First-principles data

1. 2H-MoTe2, substitutional Gd impurity at the Mo site: HSE06 hybrid DFT distance from the Gd atom to its nearest neighbour, Te (charge -3) 2.91 Å, displacement of the Gd atom from the lattice site (charge -3) 0.00 Å